How well do first-principles methods describe cubic Laves phase MgCu2?

Shear modulus. Experiment gives 36 GPa (Voigt average from measured stiffnesses). Calculations give 44.2 GPa with PET-OMAD-S (machine-learned potential), 37 GPa with DFT-PBEsol, 42 GPa with r2SCAN+rVV10 and 33 GPa with DFT-r2SCAN.

Melting point. In the lab it is 820 °C, or 1093 K (C15), 800 °C, or 1073 K (cooling curves) and 819 °C, or 1092 K (thermal analysis). Calculations give 1167 K with DFT-PBEsol.

Debye temperature. Measurements give 336 K (C15, from elastic constants) and 332 K (C15). Calculations give 395.1 K with DFT-PBEsol, 374.4 K with PET-OMAD-S (machine-learned potential) and 325 K with DFT-r2SCAN.